Simulation summary

Q: What does HSE06 give for an isolated sheet of SnSe (with the lattice vectors of GeSe)?
A: The valence band maximum below the vacuum level is 4.39 eV.